formula; symmetry; case; theory; remark; result; observed
Hf2ZrTiPt4S16; C2/m; -; rev-vdW-DF2; doubtful: the cell and its end members may not have kept one structure; formation energy referenced to the P2/m phases of HfZrPt2S8 and HfTiPt2S8 -0.562 meV per atom; -
CuAl2-type AgIn2; -; Al at the Ag position, 1 out of 8; AM05; doubtful: it includes the strain energy of another functional's geometry; ΔE_sub 0.29 eV; -
Mg2ScZn; I4/mmm; -; MACE-MPA-0 (machine-learned potential); -; ΔHf -0.17 eV/atom; -
La9AlSn2; P4/mmm; In at the Sn position, 1 out of 4; PET-OMat-S (machine-learned potential); -; ΔE_sub 0.71 eV; -
marrite (AgPbAsS3); -; I at the S position (3-fold site), 1 out of 12; r2SCAN+rVV10; doubtful; calculated largest energy gap near the Fermi level 0.725 eV; -
CaLaSe2; P4/mmm; -; PBEsol+D3; -; bulk modulus 68 GPa; -
Zn3SeTe2; P6_3mc; -; LDA; -; electron effective mass m* 0.08 mₑ; -
Mo4S5Te3; Pm; Se at the Te position (site 1 of 3), 1 out of 6; GW (G0W0 from r2SCAN); -; "calculated largest energy gap near the Fermi level 1.079 eV; calculated HOMO-LUMO energy gap ΔEHL 1.079 eV"; -
Au2N4TeSe; P1; -; r2SCAN+rVV10; -; electron effective mass m* 0.78 mₑ; -
keatite (SiO2); -; -; N12; -; ΔHf -2.93 eV/atom; SiO2 (phase not stated): formation enthalpy -217.7 kcal/mol (298 K, crystalline)
Zr5TaAsN5; P1; far pair; GGA-PBEsol; -; DOS near EF (about ±0.4 eV) 0.364 states/eV per atom; -
Na2YAgI6; R3; -; r²SCAN; -; "calculated largest energy gap near the Fermi level 3.442 eV; calculated HOMO-LUMO energy gap ΔEHL 3.442 eV"; -
PbCd3S4; Cm; (010) surface, 10.5 Å film; HSE; -; ionization energy 5.72 eV; -
Ca6Mg5Al; C2/m; neutral Ca vacancy (next to 1 Al, 6 Ca and 7 Mg), 24-atom cell, from the pure elements; optB88-vdW; doubtful: it includes the strain energy of another functional's geometry; ΔEf 1.23 eV; -
YPt6Ga; P4/mmm; Pd at the Pt position (next to 2 Ga, 8 Pt and 2 Y), 1 out of 24; GGA-PBEsol; -; ΔE_sub 0.03 eV; -
Ga2AlN3; P3m1; C substituting for N (site 2 of 6), 16.7% C; HSEsol; -; calculated HOMO-LUMO energy gap ΔEHL 0.000 eV; -
Mg2YSnN; P4/mmm; neutral Mg self-interstitial, vs. pure elements, 30 atoms/cell; PET-OMat-S (machine-learned potential); -; ΔEf 2.71 eV; -
FeB(100) slab; Cmcm; 7.1-Å-thick slab; PBEsol+DMFT; -; "largest lasting magnetic moment of any d shell in the paramagnetic regime 1.670 μ_B; instantaneous d-shell moment (maximum over sites) 2.236 μ_B"; -
ScInAl; P-6m2; neutral In antisite on the Sc site, vs. pure elements, 36 atoms/cell; revTPSS; doubtful: it includes the strain energy of another functional's geometry; ΔEf 1.89 eV; -
K2PdNiH6; P-3m1; neutral K interstitial, 30-atom cell; r²SCAN; -; greatest distance moved by any host atom 1.439 Å; -
NbTe2; P6_3/mmc; freestanding sheet, 1-layer; LDA (VWN); -; DOS near EF (about ±0.2 eV) 0.782 states/eV per atom; -
HfZrCoSi2; C2/m; neutral C interstitial, 30-atom cell, from the pure elements; MACE-MPA-0 (machine-learned potential); -; ΔEf 1.11 eV; -
YIrSn; Pnma; -; SevenNet-l3i5 (machine-learned potential); -; atomic volume 21.6 Å³/atom; -
Mg3ZnGe2O8; R-3m; Sb at the Ge position, 1 out of 4; B3PW91; doubtful: the moment doesn't fit the electron count, so bands are partly filled on this k-mesh; "calculated largest energy gap near the Fermi level 1.891 eV; calculated HOMO-LUMO energy gap ΔEHL 0.000 eV; total spin moment per cell 0.778 μ_B; largest local magnetic moment (spin contribution) 0.242 μ_B"; -
Ni8Cu; I4/mmm; -; SOGGA; -; "DOS near EF (about ±0.4 eV) 1.526 states/eV per atom; spin polarisation of the electronic states near the Fermi level -62.01 %; largest local magnetic moment (spin contribution) 0.590 μ_B"; -
Ca4In2O(001) slab; I4_1/amd; 13.7-Å-thick slab; HSE; -; WF 3.16 eV; -
LaNiRuGe2(100) slab; I-4m2; 12.2-Å-thick slab; r²SCAN; -; "mean nearest-neighbour distance 2.486 Å; separation of the film's two opposite outermost atomic planes 10.71 Å; closest atom–atom distance 2.277 Å"; -
HfZr3S6(010) slab; C2/m; 16.0-Å-thick slab; HSE; -; DOS near EF (about ±0.2 eV) 0.307 states/eV per atom; -
LuBiO4; P2_1/c; -; r²SCAN; -; "unit cell dimension a 7.671 Å; unit cell dimension b 5.386 Å; length of lattice vector c 7.666 Å; crystal density 9.445 g/cc; mean nearest-neighbour distance 2.108 Å; β angle of the conventional unit cell 95.95 degrees"; -
Si; -; substitutional F, 1 out of 32; r²SCAN; -; "unit cell dimension a 5.423 Å; average of the 4 shortest interatomic distances from the doping site 2.529 Å; relative change in mean atomic volume -1.004 %"; -
BaMg2Ag4Zn(11-20) slab; R-3m; 4.6-Å-thick slab; GGA-PBEsol; doubtful; DOS near EF (about ±0.2 eV) 0.382 states/eV per atom; -
Ti6ZnTe2; P-62m; (10-10) surface, 18.3 Å film; r2SCAN+rVV10+SOC; doubtful: it includes the strain energy of another functional's geometry; surface energy γ 1.60 J m-2; -